Calculated properties

Within an optimally tuned hybrid (PBE-based), wakefieldite (O4VY) is found to have a tuned short-range Fock exchange fraction α of 22.9 % and a spatial spread of the Wannier orbital on which the hybrid functional is tuned of 1.11 Å².
tetragonal Al2N4SiZn in I-42m, #121 was studied in r²SCAN, where its modulus of rigidity equals 130 GPa and its tensile modulus equals 325 GPa.
sillenite Bi12GaO20 was studied in r²SCAN, where its bulk modulus B equals 60 GPa.
Within r²SCAN, cubic AlFe2Mo in Fm-3m, #225 is found to have a maximum magnetic moment on an individual atom of 2.23 Bohr magnetons, a μ0M of 0.00 T, a magnitude of the spin polarisation P at the Fermi energy of 0.00 % and an energy advantage of parallel spin alignment over the best alternative arrangement of -260 meV per magnetic atom.
tetragonal Pd5SiTi in P4/mmm, #123 was studied in PBEsol, where its formation energy per atom equals -0.72 eV/atom.
Within r²SCAN, NbRh in P2/m is found to have a bulk modulus B of 231 GPa.
monoclinic LiSn4Te5 in C2/m, #12 was studied in r2SCAN+rVV10, where its bulk modulus B equals 42 GPa.
CdAlSbTe in Pmn21 was studied in rev-vdW-DF2, where its formation energy per atom equals -0.28 eV/atom.